Calculated properties

Formula; Space group; Functional; Volume [Å³/atom]
Ti₂WNi; P4/mmm, #123; r2SCAN+rVV10; 14.6